Calculated properties

crystal; case; theory; remark; Q_Bader of Al (ground state) [e]; final-state Bader charge of Al, including the core-hole charge [e]; increase in the adsorbate's Bader electron population with the core hole (an overestimate of the charge transfer)
hydroxylated (0001) surface of α-Al₂O₃ with a bridging OH density of 15.3 nm⁻²; "Al atom (in CH4Al; bonded to H and C, and to 2 O of the surface) of reacted AlMe (turned into CH4Al (with H from the slab, on O)), coverage 0.73 per nm²"; r2SCAN on r2SCAN+rVV10 geometries; other products may be lower; 2.36; 2.56; 0.29